Simulation summary

[PBEsol] trigonal CNNbTa(11-20) surface [P3m1], 7.5 Å thick layer: density of states within about 0.2 eV of the Fermi level = 0.659 states/eV per atom
[PW91] zinc blende cobalt mononitride(110) surface, 7.5 Å thick layer: density of states within about 0.2 eV of the Fermi level = 0.766 states/eV per atom
[PBE] hexagonal B4MoNb(11-20) surface [P6/mmm], 4.6 Å thick layer: density of states within about 0.2 eV of the Fermi level = 0.217 states/eV per atom
[PBE+D3(BJ)] trigonal HfTe2 (hafnium ditelluride) [P-3m1], freestanding sheet, 5-layer: density of states within about 0.2 eV of the Fermi level = 0.288 states/eV per atom